Computed values

## bilayer of α-In2Se3-type In2S3 (fourfold side up) on α-In2Se3-type In2S3 (fourfold side down) in AbBcA AcBbA stacking, with +4% biaxial strain applied, stacking notation starts at the bottom, capitals mark anions
DFT-LDA results
remark: not checked against measurements
energy relative to AbBcA BaCcB stacking: 117.74 meV per unit cell
interlayer spacing between the facing atomic planes: 3.685 Å

## amorphous Ga-Zn oxide (Ga:Zn = 2:1), O atom (bonded to 3 Ga; 3.03 Å from the defect) at an O vacancy with one H 3.5 Å away (charge -1; as H on metal; the missing O was bonded to 2 Ga and 1 Zn; the metals nearest to the vacant site are Ga at 1.3 Å, Ga at 1.8 Å, Zn at 2.1 Å, Ga at 3.2 Å and Ga at 3.5 Å)
r²SCAN results
remark: such values missed their lab check; a learned potential made the glass; metals trap two of the electrons
quadrupole coupling C_Q of ¹⁷O: 4.43 MHz
field-gradient asymmetry η: 0.81

## tantalum mononitride [No. 189], scandium diffusion via vacancies, substituting for Ta, as a complex with a vacant Ta site
PBEsol on r2SCAN geometries results
remark: not checked against measurements; activation energies built on it missed their lab check
migration barrier (within the (001) plane): 3.97 eV
upper bound on the migration barrier (in all three dimensions): 4.17 eV
top of the highest hop in which the guest moves (above the lowest guest-vacancy pair): 2.59 eV

## pristine Ta(110) surface, reaction WCl4* → WCl3* + Cl* (further dissociation; following WCl5 → WCl4* + Cl*; the grafted W is bonded to four Ta of the surface), slab model with a 1.23 nm² lateral cell
RPBE//r2SCAN+rVV10 results
remark: not checked against measurements; other bonds change too; the starting surface has a lower form
reverse barrier: 1.72 eV